We ran r2SCAN meta-GGA on ordered LaScHf0.5Zr0.5Pt2 [C222] (sheared by +4.5% between the [100] and [001] axes) and found that its ⟨dNN⟩ is 2.820 angstrom, its minimum distance from Pt to its nearest neighbors is 2.649 angstrom and its distance from Pt to its farthest first-shell neighbor is 2.739 angstrom.
When RbK2Cu3Sb2 [R-3m] (with the lattice vectors of RbK2Cu3As2) is calculated with HSE06 hybrid DFT, the ⟨dNN⟩ is 2.869 angstrom and the average Sb-site bond length (3 nearest neighbors) is 2.496 angstrom.
When TlCuO2 [P63/mmc] (+3% biaxial strain in the (0001) plane, other dimensions held) is calculated with r2SCAN meta-GGA, the ⟨dNN⟩ is 1.955 angstrom, the minimum distance from O to its nearest neighbors is 1.825 angstrom and the distance from O to its farthest first-shell neighbor is 1.825 angstrom.
We ran HSE06 hybrid DFT on MgHg2S3 [Cc] (+2.4% uniaxial strain along [010], other dimensions held) and found that its ⟨dNN⟩ is 2.509 angstrom, its minimum distance from S to its nearest neighbors is 2.470 angstrom and its distance from S to its farthest first-shell neighbor is 2.587 angstrom.
When VWMn4 [P-3m1] (with the lattice vectors of NbWMn4) is calculated with r2SCAN meta-GGA, the ⟨dNN⟩ is 2.446 angstrom and the average V-site bond length (16 nearest neighbors) is 2.792 angstrom.
When ordered ZrAuAl0.25Ga0.75 [P-43m] (uniaxial [001] strain of +3%, laterally clamped) is calculated with HSE06 hybrid DFT, the ⟨dNN⟩ is 2.733 angstrom, the minimum distance from Zr to its nearest neighbors is 2.733 angstrom and the distance from Zr to its farthest first-shell neighbor is 2.758 angstrom.
When K2AsGeH [P21/m] (with the lattice vectors of Rb2AsGeH) is calculated with r2SCAN+rVV10, the ⟨dNN⟩ is 2.276 angstrom and the average distance from the K site to the atoms in its nearest-neighbour shell is 2.737 angstrom.
When Ir2B3 [P63/mmc] (with the lattice vectors of Co2B3) is calculated with r2SCAN meta-GGA, the ⟨dNN⟩ is 1.944 angstrom and the average Ir-site bond length (7 nearest neighbors) is 2.031 angstrom.
We ran r2SCAN meta-GGA on Al3O [P6322] (with the lattice vectors of Sc3O) and found that its ⟨dNN⟩ is 2.316 angstrom and its average Al-site bond length (2 nearest neighbors) is 2.316 angstrom.
When MgCd2Te3 [C2] (+3% shear strain between [100] and [010]) is calculated with DFT (PBEsol), the ⟨dNN⟩ is 2.820 angstrom, the minimum distance from Te to its nearest neighbors is 2.807 angstrom and the distance from Te to its farthest first-shell neighbor is 2.844 angstrom.
When K2PbMnV2O8 [P-3m1] (with the lattice vectors of K2BaMnV2O8) is calculated with HSE06 hybrid DFT, the ⟨dNN⟩ is 1.934 angstrom and the average Pb-site bond length (6 nearest neighbors) is 2.812 angstrom.
When Pb3SSe2 [P-3m1] (biaxially strained by +1.5% in the (0001) plane, cell otherwise fixed) is calculated with r2SCAN meta-GGA, the ⟨dNN⟩ is 3.073 angstrom, the minimum distance from S to its nearest neighbors is 3.037 angstrom and the distance from S to its farthest first-shell neighbor is 3.037 angstrom.